According to r2SCAN+rVV10, W₂TiGeSi₅ (I4mm) (ε_biax = +1% in the (001) plane) has a density of states within about 0.2 eV of the Fermi energy of 0.226 states/eV per atom.

At the PBE+D3(BJ) level, InBNSb (Cm) (P = 1 GPa) shows a density of states within about 0.2 eV of the Fermi energy of 0.325 states/eV per atom and an average Fermi velocity of 6.850 10⁵ m/s.

At the optB88-vdW level, HfMoN2 (P-6m2) shows a density of states within about 0.2 eV of the Fermi energy of 0.429 states/eV per atom and an average Fermi velocity of 4.323 10⁵ m/s.

At the DFT-PBE level, β-tin Ge (I4₁/amd) shows a density of states within about 0.2 eV of the Fermi energy of 0.409 states/eV per atom, an average Fermi velocity of 12.99 10⁵ m/s, a shear modulus (VRH average) of 32.49 GPa, an E_VRH of 84.25 GPa and a ΔE (vs. P63/mmc phase) of 210.6 meV per atom. In experiments on Ge (Fd-3m), the Young's modulus is 129 GPa. In experiments on Ge (diamond, Fd-3m), the shear modulus is 56.6 GPa (isotropic polycrystal average).

According to DFT-PBEsol, ordered Hf₀.₅Ti₀.₅N (P4/mmm) has a density of states within about 0.2 eV of the Fermi energy of 0.400 states/eV per atom, an average Fermi velocity of 7.478 10⁵ m/s, a shear modulus (VRH average) of 186.5 GPa, an E_VRH of 460.8 GPa, an elastic stiffness constant C11 of 527.4 GPa and an elastic stiffness constant C12 of 220.2 GPa.

At the optB88-vdW level, TaP (P-6m2) (at the lattice parameters of MoP) shows a density of states within about 0.2 eV of the Fermi energy of 0.156 states/eV per atom and an average Fermi velocity of 4.433 10⁵ m/s.

According to r2SCAN+rVV10, Ba2PbGeO6 (P4/mmm) has a density of states within about 0.2 eV of the Fermi energy of 0.277 states/eV per atom.

According to DFT-PBEsol, SmCo₂Al₃ (P6/mmm) (ε_biax = +1% in the (0001) plane) (remark: doubtful) has a density of states within about 0.2 eV of the Fermi energy of 2.143 states/eV per atom and a degree of spin polarisation around E_F of 68.11 %.

According to revPBE, PtIrGeSi (Pmn2₁) has a density of states within about 0.2 eV of the Fermi energy of 0.142 states/eV per atom.

According to DFT (LDA), Nb2BAs (P63/mmc) (on the lattice of Nb2CAs) has a density of states within about 0.2 eV of the Fermi energy of 0.303 states/eV per atom.

At the DFT-PBE level, W₃Ag (P2/m) (+1% biaxial strain in (001), no Poisson relaxation) shows a density of states within about 0.2 eV of the Fermi energy of 0.660 states/eV per atom, a strain energy E_s of 5.610 meV per atom and an average in-plane normal stress (+ tensile, − compressive) of 5.518 GPa.

At the DFT-PBE level, Ba₂TiTaO₆ (P4/mmm) shows a density of states within about 0.2 eV of the Fermi energy of 0.216 states/eV per atom.